- Mg5Tl2In12Si5Sb4P20 in C2: r2SCAN meta-GGA magnetic moment 0.00 μB/atom
- BiNb3O10 in P-1: r²SCANh magnetic moment 0.00 μB/atom
- Ti12Co14Al33 in P4/mmm: r2SCAN meta-GGA magnetic moment 0.07 μB/atom
- Ca5Pt2 in C2/c: r2SCAN meta-GGA magnetic moment 0.00 μB/atom
- AlB31N32 in P-43m: r2SCAN meta-GGA magnetic moment 0.00 μB/atom
- KCu2Si2 in I4/mmm: r2SCAN meta-GGA magnetic moment 0.00 μB/atom
- ZnGaAsS in Pmm2: r2SCAN meta-GGA magnetic moment 0.00 μB/atom
- Li2Rh2Pt2GeSi in P-4m2: r2SCAN meta-GGA magnetic moment 0.00 μB/atom
- CaPbCu6Al8O24 in Pm-3: r2SCAN meta-GGA magnetic moment 0.00 μB/atom
- Li2Ca2Sn2Te5 in P-3m1: r²SCAN+rVV10 magnetic moment 0.00 μB/atom
- CaMg6Cu6 in Immm: r2SCAN meta-GGA magnetic moment 0.00 μB/atom
- CsSn7Se14 in R-3: r²SCAN+rVV10 magnetic moment 0.00 μB/atom
- Ti6Ta3Au4C6 in R-3m: r2SCAN meta-GGA magnetic moment 0.00 μB/atom
- CaTi4SiN3 in Pmma: r2SCAN meta-GGA magnetic moment 0.00 μB/atom
- PrCo2B2 in I4/mmm: r2SCAN meta-GGA (remark: 4f moments left out) magnetic moment 0.00 μB/atom [experiment: saturation moment per atom = 0.334 μB]
- Ba5Nb5O14 in P2/m: r2SCAN meta-GGA (remark: the magnetic order is undecided) magnetic moment 0.02 μB/atom
- Ba2Nb7H2O8 in I4/mmm: r2SCAN meta-GGA magnetic moment 0.00 μB/atom
- BiO(AsO4) in C2/c: r²SCAN+rVV10 magnetic moment 0.00 μB/atom
- Sb2O3 in Cmcm: r2SCAN meta-GGA magnetic moment 0.00 μB/atom
- Mg3Pt17Ga4 in I4/mmm: r2SCAN meta-GGA magnetic moment 0.00 μB/atom
- InGeAsO6 in P312: r²SCAN+rVV10 magnetic moment 0.00 μB/atom
- CdI2-type silicon disulfide: r²SCAN+D4 magnetic moment 0.00 μB/atom
- YbSn in P4/mmm: GGA-PBEsol magnetic moment 0.00 μB/atom
- CsLiSnS3 in P-1: r²SCAN+rVV10 magnetic moment 0.00 μB/atom
- potassium cuprate(III) (KCuO2) in Cmcm: r²SCAN+rVV10 magnetic moment 0.00 μB/atom
- MoGeSi in I4mm: r2SCAN meta-GGA magnetic moment 0.00 μB/atom
- Cu3Ni2SbO6 in C2/m: r²SCAN+U magnetic moment 0.00 μB/atom
- Pt5Hg4Bi4 in R-3m: r2SCAN meta-GGA magnetic moment 0.00 μB/atom
- Nb4WCN4 in C2: r2SCAN meta-GGA magnetic moment 0.00 μB/atom
- LuV2O6 in C2/m: HSE06 hybrid DFT magnetic moment 0.00 μB/atom
- RbTiO2 in R-3m: DFT-LDA magnetic moment 0.00 μB/atom
- HfTiSi3Se in Cmcm: r2SCAN meta-GGA magnetic moment 0.00 μB/atom